Q: What does PBEsol give for SmO2 (samarium oxide) (space group C2/m)?
A: The average distance from the Sm site to its 8 nearest neighbors is 2.409 Å.